Simulation summary

formula	space group	system	method	remark	result
bare W(110) slab	-	O atom (bonded to H, and to 3 W of the surface) of intact adsorbed OH, surface coverage 0.88 nm⁻²	r2SCAN+rVV10	-	O-H bond distance 0.96 Å; minimum O–W bond distance to the substrate 2.13 Å; max. O-W bond length (adsorbate-substrate) 2.23 Å; z − z(top heavy atom of the adsorbate-free surface) 1.4 Å
InAlP2 (P-4m2) with C on 3.12% of the In sites (3.4×10²⁰ cm⁻³)	-	ordered alloy, periodic array of neutral dopants, at the undoped r2SCAN lattice, site symmetry m, no spin-orbit coupling	LAK on r2SCAN geometries	not checked against measurements; another form is close in energy, and other methods may prefer it; one dopant per cell can't show mixed charge states	no. of free carriers per dopant (host conduction or valence band) 0.00
AlN	-	interstitial N next to B replacing Al, charge +1, spin 1, about Cs symmetry, nucleus: N with 1 N at 1.27 Å, 1 B at 1.62 Å and 1 Al at 2.02 Å, part of the defect and with the most spin	DFT-HSE06	the ground state is unsure; the sign means little, as η is near 1	CQ(¹⁴N) 0.88 MHz; asymmetry parameter η 0.98
bare Mo(110) slab	-	F atom (bonded to Si, and to Mo of the surface) of intact adsorbed SiMe3F, surface coverage 0.89 nm⁻²	r2SCAN ΔSCF on r2SCAN+rVV10 geometries	not checked against measurements; at best metastable, as a reacted form is lower	core-level F 1s binding-energy shift (relative to F bonded to Si in gaseous SiMe3F, after adding the adsorbate-free surface's work function) -0.64 eV; initial-state part of the F 1s shift (relative to F bonded to Si in gaseous SiMe3F, after adding the adsorbate-free surface's work function) 2.09 eV; final-state (screening) part of the F 1s shift (relative to F bonded to Si in gaseous SiMe3F, after adding the adsorbate-free surface's work function) -2.73 eV
α-cristobalite SiO2(101) with 4.9 single silanols per nm²	-	surface O atom (bonded to Si, and to Ge of the adsorbate; 0.1 Å above the adsorbate-free surface's top heavy atom) beside the adsorbed product of the step O-Ge(OEt)3* + Sb(SiMe3)3 → O-Ge(OEt)2(Sb(SiMe3)2)* + SiMe3(OEt) (earlier: Ge(OEt)4 binds at O-H and loses OEt as EtOH), coverage 0.61 per nm²	r2SCAN ΔSCF on r2SCAN+rVV10 geometries	its lab check passed, but had no case like this; the product may have lower forms; less sure, as electrons probably drifted into a level that the hole pulls down	O 1s binding energy (referenced to the vacuum level of the adsorbate-free surface, calibrated to one measured line) 537.22 eV; O 1s BE shift from the substrate signal -0.76 eV; final-state relaxation term in BE(O 1s) − BE(substrate O 1s) -0.71 eV
amorphous gallium zinc oxide with an atomic Ga:Zn ratio of 2:1	-	H atom (of a hydroxyl; nearest O at 0.966 and 2.10 Å; its O has Ga at 1.91 Å (which has 3 O), Zn at 1.98 Å (4 O)) at interstitial H (charge -1; as a hydroxyl; nearest metals Zn at 2.3 Å, Ga at 2.5 Å, Ga at 3.1 Å, Zn at 3.4 Å and Ga at 3.4 Å)	DFT-r2SCAN	such values missed their lab check, which had only other elements; a learned potential made the glass; metals trap two of the electrons	²H quadrupole coupling constant C_Q 0.299 MHz; electric field gradient asymmetry parameter 0.07
monoclinic ZrO2	P21/c	Se replacing O, oxygen site having 4 zirconium neighbours, mean distance 2.21 Å, excess of spin-up over spin-down worth 1 μB at charge +5 and 0 μB at charge +4	DD-r2SCAN + one-dimensional multiphonon theory with HSE06 coupling	it has rearranged away from the named sites; one charge is never the lowest (negative U); an unsure charge correction; the host also self-traps holes; the repulsion is overstated; such values missed their lab check badly, and real capture can be far faster	direct MPE hole capture cross section at 300 K (initial charge +4) 3.3e-23 cm²
baddeleyite-type HfO2	-	Y replacing Hf next to W replacing Hf, charge 0, spin 1/2, about C1 symmetry, nucleus: Hf with 7 O at 2.04 to 2.23 Å, 3.4 Å from the atom with the most spin	PBEsol on HSE06 geometries	-	spin-up minus spin-down electron count in the atom's Voronoi cell 0.009 electrons
reaction Rh(C2H4)2(Cp)* → Rh(C2H4)2* + (Cp)* on Rh(111) precovered with 5.1 O per nm²	-	in-plane cell area 1.57 nm²	RPBE//rev-vdW-DF2	only an estimate, as no saddle converged	transition-state energy relative to the adsorbed reactant 1.52 eV
amorphous indium gallium oxide with an atomic In:Ga ratio of 1:2	-	O atom (bonded to 2 In and 1 Ga; 2.94 Å from the defect) at an O vacancy holding two H (charge 0; as two H on metals; the missing O was bonded to 1 In and 2 Ga; nearest metals Ga at 2.0 Å, Ga at 2.2 Å, In at 2.3 Å, Ga at 2.8 Å and Ga at 3.5 Å)	DFT-r2SCAN	such values missed their lab check; a learned potential made the glass	¹⁷O quadrupole coupling constant (C_Q) 4.23 MHz; electric field gradient asymmetry parameter 0.87
CH3Br adspecies on the Si termination of Mo5Si3(110)	-	-	optB88-vdW//rev-vdW-DF2	the same calculation in rev-vdW-DF2 missed its lab check on binding energies	Gibbs adsorption energy within the harmonic approximation at 200 °C and 10 Pa 0.51 eV; Gibbs adsorption energy within the harmonic approximation at 300 °C and 10 Pa 0.74 eV; Gibbs adsorption energy within the harmonic approximation at 400 °C and 10 Pa 0.96 eV
the reaction Ti(N(CH3)2)3(Cp)* + H* → Ti(N(CH3)2)2(Cp)* + HN(CH3)2* on Si-terminated C54-TiSi2(111) precovered with 13.2 H per nm²	-	1.82 nm² cell	harmonic transition-state theory on r2SCAN+rVV10//rev-vdW-DF2	the same calculation in rev-vdW-DF2 missed its lab check on clean surfaces' barriers; the surface itself rearranges; the layer rearranges into a lower form than its reference; the layer has a lower arrangement that the search missed; the barrier may be too high, as the path starts above the reactants' lowest state; the layer rearranges into a higher form than its reference, and a lower one may exist; the search may have missed a lower arrangement of the layer; may include a further rebuilding of the surface; the barrier may be too low, as DFT didn't follow the whole path; a lower path may have been missed; DFT didn't follow the whole path; may be too fast, as any rise to the separated fragments isn't counted	log₁₀(k1/s⁻¹), forward step, per site with θ = 1 for each adsorbed reactant, T = 200 °C -24.1; log₁₀(k1/s⁻¹), forward step, per site with θ = 1 for each adsorbed reactant, T = 300 °C -18.0; log₁₀(k1/s⁻¹), forward step, per site with θ = 1 for each adsorbed reactant, T = 400 °C -13.7